Computed values

1. MgZr6Bi2 in P31m, neutral Bi vacancy, 27-atom cell, from the pure elements: PET-OMAD-S (machine-learned potential) formation energy E_f 3.05 eV
2. hexagonal In₆SrBa₄ in P6̄m2, neutral missing In atom (10-fold site), 33-atom cell, from the pure elements: r2SCAN+rVV10 formation energy E_f 1.38 eV
3. keatite (SiO2) in P43212, neutral O vacancy (site 3 of 3), 36-atom cell, O-rich: HSE06 hybrid DFT formation energy E_f 5.61 eV
4. tetragonal Ni₄CoFeS₈ in I4̄m2, neutral S antisite on the Ni site, 28-atom cell, from the pure elements: DFT-LDA (remark: doubtful: it includes the strain energy of another functional's geometry) formation energy E_f 1.86 eV
5. Pb2CdSSe2 in Imm2, neutral Pb vacancy (site 1 of 2), 30-atom cell, from the pure elements: r2SCAN meta-GGA formation energy E_f 2.22 eV
6. monoclinic NbTi₃Zr₂N₆ in Pm, neutral Zr antisite on the Ti site (site 2 of 3), 24-atom cell, from the pure elements: r2SCAN meta-GGA formation energy E_f 0.14 eV
7. trigonal PtSnNbS₆ in P3m1, neutral missing S atom (site 2 of 6), 36-atom cell, from the pure elements: rev-vdW-DF2 (remark: doubtful: it includes the strain energy of another functional's geometry) formation energy E_f 1.32 eV
8. orthorhombic Al₃AgSc₄ in Pmmm, neutral Al antisite on the Sc site (next to 8 Al), 32-atom cell, from the pure elements: DFT (PBEsol) formation energy E_f 0.82 eV
9. KSb4F13 in I-4, neutral F vacancy (site 4 of 4), 36-atom cell, from the pure elements: DFT-LDA (remark: doubtful: it includes the strain energy of another functional's geometry) formation energy E_f 4.53 eV
10. tetragonal WNbGe₂Si₂ in P4mm, neutral missing Si atom (next to 1 Ge, 1 Nb, 4 Si and 4 W), 24-atom cell, from the pure elements: DFT (PBEsol) formation energy E_f 3.33 eV
11. trigonal Pd₆Sb₂P in P31m, neutral Sb antisite on the Pd site (12-fold site), 27-atom cell, from the pure elements: HSE06 hybrid DFT (remark: doubtful: it includes the strain energy of another functional's geometry) formation energy E_f 1.61 eV
12. Sc2InHf2N5 in C2/m, neutral N vacancy (next to 3 Hf and 3 Sc), 30-atom cell, from the pure elements: r2SCAN meta-GGA formation energy E_f 4.59 eV
13. trigonal Cr₂Hf₄CN₅ in P3̄m1, neutral C interstitial, 48-atom cell, from the pure elements: DFT (PBEsol) formation energy E_f 2.31 eV
14. tetragonal ZnCuPt₂ in I4/mmm, neutral Zn antisite on the Pt site, 32-atom cell, from the pure elements: r2SCAN meta-GGA formation energy E_f -0.06 eV
15. trigonal ordered Hf₀.₇₅Zr₀.₂₅S₁.₅Se₀.₅ in P3m1, neutral missing Hf atom (site 2 of 3), 48-atom cell, from the pure elements: r2SCAN+D3(BJ) formation energy E_f 7.96 eV
16. orthorhombic Au₃YCa₂ in Cmmm, neutral Y antisite on the Ca site, 24-atom cell, from the pure elements: r2SCAN+SOC (remark: doubtful: it includes the strain energy of another functional's geometry) formation energy E_f -0.34 eV
17. MgCu2-type lanthanum dialuminide, neutral missing La atom, 24-atom cell, Al-rich: r2SCAN+SOC formation energy E_f 0.41 eV
18. orthorhombic ordered Hf₀.₅Ti₀.₅Se₂ in Imma, neutral Ti antisite on the Hf site, 24-atom cell, from the pure elements: DFT (PBEsol) formation energy E_f 0.59 eV
19. monoclinic ordered Ta₀.₁₂₅Nb₀.₈₇₅As₀.₁₂₅P₀.₈₇₅ in P2, neutral missing Nb atom (site 3 of 5), 32-atom cell, from the pure elements: PET-OMAD-S (machine-learned potential) formation energy E_f 3.63 eV
20. trigonal ordered In₀.₅Ga₀.₅F₃ in P3̄1c, neutral missing In atom, 48-atom cell, from the pure elements: DFT-LDA (remark: doubtful: it includes the strain energy of another functional's geometry) formation energy E_f 13.63 eV
21. NbWS4 in P1, neutral W-on-Nb antisite, 36-atom cell, from the pure elements: rev-vdW-DF2 (remark: doubtful: it includes the strain energy of another functional's geometry) formation energy E_f 0.59 eV
22. tetragonal Zn₂Ag₂Ca in I4/mmm, neutral missing Ca atom, 25-atom cell, from the pure elements: HSE06 hybrid DFT (remark: doubtful: it includes the strain energy of another functional's geometry) formation energy E_f 2.60 eV
23. triclinic AlIn₂BSb₄ in P1, neutral missing B atom, 32-atom cell, from the pure elements: HSE06 hybrid DFT (remark: doubtful: it includes the strain energy of another functional's geometry) formation energy E_f -1.04 eV
24. tetragonal SnSTe in I4₁md, neutral S antisite on the Sn site, 24-atom cell, from the pure elements: r2SCAN meta-GGA formation energy E_f 1.51 eV